DFT results

Calculations on Ga$_2$AlN$_3$ (Imm2, #44) with r2SCAN meta-GGA yield a largest Pockels coefficient of 0.21 pm/V, a largest n3r of 2.39 pm/V and a largest n3r over the permittivity along the field of 0.26 pm/V.

With r2SCAN with HSE06 band edges, we obtain for Cl incorporated on the O sublattice in trirutile ZnTa$_2$O$_6$ (4f site at (0.31, 0.31, 0), at the chemical potential limit giving the lowest defect formation energy) (remark: further charges may be stable) a formation energy with Fermi level at valence band top (charge +1) of -1.37 eV.

Calculations on vanadium incorporated on the Mg sublattice in MgSO$_4$ (Pnma, #62) with r2SCAN with HSE06 band edges yield an emission width at 300 K (electron capture at charge +1) of 0.84 eV.

Calculations on Nb incorporated on the Zr sublattice in Lu$_2$ZrO$_5$ (Cmcm, #63) with r2SCAN with HSE06 band edges yield a zero phonon line (hole capture at charge 0) of 4.22 eV.